First-principles data

At the PET-MAD-S 1.6 (machine-learned potential) level, neutral V_Si (next to 4 Hf, 2 Si and 3 Zr) in ordered Hf0.5Zr0.5Si in Pmn21 (32-site supercell, all Δμ = 0 relative to the elemental phases) shows a formation energy of 2.41 eV.
According to MACE-MPA-0 (machine-learned potential), neutral V_Pb in O2 Pb1 Sn1 in I-4m2 (32-site supercell, all Δμ = 0 relative to the elemental phases) (remark: doubtful: it includes the strain energy of another functional's geometry) has a formation energy of 1.82 eV.
At the LDA level, a neutral O vacancy (site 4 of 5) in In2GeSiO7 in Cm (33-atom cell, from the pure elements) (remark: doubtful: it includes the strain energy of another functional's geometry) shows a formation energy of 5.60 eV.
At the PET-OMAD-S (machine-learned potential) level, neutral As_In (next to 2 P and 2 Sb) in ordered InP0.5As0.25Sb0.25 in Pmm2 (32-site supercell, all Δμ = 0 relative to the elemental phases) shows a formation energy of 1.19 eV.
According to LDA, neutral V_Te in magnesium telluride (MgTe) in P6422 (24-atom supercell, Mg-rich conditions) (remark: doubtful: it includes the strain energy of another functional's geometry) has a formation energy of 2.11 eV.
According to PBEsol, neutral V_Zn (site 3 of 5) in Mg2 O7 Zn5 in R3m (42-site supercell, all Δμ = 0 relative to the elemental phases) has a formation energy of 5.53 eV.
According to PET-OMat-S (machine-learned potential), neutral V_Y (site 1 of 2) in Al1 N4 Sc2 Y1 in P2 (32-site supercell, all Δμ = 0 relative to the elemental phases) has a formation energy of 8.15 eV.
According to PET-OMat-S (machine-learned potential), neutral Au_Bi in Au2 Bi1 in Fd-3m (24-atom supercell, Bi-rich conditions) has a formation energy of 0.80 eV.
According to vdW-DF2, neutral V_Te (site 2 of 2) in ordered InTe0.5Se0.25S0.25 in P3m1 (32-site supercell, all Δμ = 0 relative to the elemental phases) (remark: doubtful: it includes the strain energy of another functional's geometry) has a formation energy of 0.60 eV.
At the SevenNet-0 (machine-learned potential) level, a neutral Y-on-Sc antisite in YScAlN3 in P3m1 (24-atom cell, from the pure elements) shows a formation energy of 0.82 eV.
According to MACE-MPA-0 (machine-learned potential), neutral V_Nb (5-fold site) in C1 N2 Nb4 in I-4m2 (35-site supercell, all Δμ = 0 relative to the elemental phases) has a formation energy of 2.32 eV.
At the r2SCAN level, neutral v_V (3-fold site) in N3 Ta2 V1 in P3 (36-site supercell, all Δμ = 0 relative to the elemental phases) shows a formation energy of 4.77 eV.
According to LAK, neutral Bi_Sb in a sheet of Bi1 S4 Sb1 Sn1 (28-site supercell, all Δμ = 0 relative to the elemental phases) (remark: doubtful: it includes the strain energy of another functional's geometry) has a formation energy of -0.70 eV.
According to r2SCAN, neutral V_B in B1 Nb1 O4 in I41/amd (36-site supercell, all Δμ = 0 relative to the elemental phases) (remark: doubtful: it includes the strain energy of another functional's geometry) has a formation energy of 11.74 eV.
At the PBEsol level, neutral Si_Ni in Ni1 Si1 Ta1 in F-43m (24-site supercell, all Δμ = 0 relative to the elemental phases) shows a formation energy of 2.35 eV.
According to PBE, a neutral H interstitial in GeSi2C2Sn in P3m1 (24-atom cell, from the pure elements) (remark: doubtful: it includes the strain energy of another functional's geometry) has a formation energy of 0.41 eV.